DFT results

| formula | symmetry | case | functional | remark | result |
|---|---|---|---|---|---|
| InGaZnO4 | P2/m | N_O, Ga and Zn ordered in rows, charge +1, spin 1, on the O site with 2 Ga and 2 Zn at a mean 1.99 Å, about Cs symmetry, nucleus: Ga with 4 O at 1.87 to 2.19 Å and 1 N at 1.95 Å, 1.95 Å from the atom with the most spin | r2SCAN on HSE06 geometries | this charge is never the stable one | ⁶⁹Ga quadrupole coupling constant 12.4 MHz; ∫(ρ↑ − ρ↓) dV over the atom's Voronoi cell -0.010 electrons |
| intermediate that forms when the F⁻ ion cleaves the Al–N bond of an aqueous Al(OH)2(H2O)-NHAl(OH)2(H2O) cluster representing AlN | - | 3 further explicit waters, etchant at 1 mol/L, a path on which the metal first binds the new group; at this point: with the bond whole and a new group other than water on the metal | ωB97M-V/SMD//B3LYP-D4 | - | Al–N(leaving group) Wiberg bond index 0.46; IAO partial charge of the central Al 1.57 e; charge of the departing N atom in the intrinsic atomic orbital basis -1.06 e; Wiberg bond index (WBI) for the new Al-F bond 0.56 |